DFT results

Q: What does r2SCAN give for a carbon-on-oxygen substitution (C(O)) in α-Ga2O3 in R-3c (relaxed off-site C, interstitial–vacancy-like configuration, defect charge +4)?
A: The d(C–O) for the 2 closest O neighboring C or its starting site is 1.32 Å, the C–O stretching force constant for the 2 nearest O atoms among the neighbors of C and of its initial site is 28.2 eV/Å², the d(C–Ga) for the 2 closest Ga neighboring C or its starting site is 2.79 Å, the C–Ga stretching force constant for the 2 nearest Ga atoms among the neighbors of C and of its initial site is 0.1 eV/Å², the interatomic distance between C and the 3rd through 4th nearest of the gallium atoms neighboring it or its unrelaxed position is 3.05 Å and the C–Ga bond-stretching force constant (3rd to 4th closest Ga atoms among the neighbours of C and of its original site) is 0.4 eV/Å².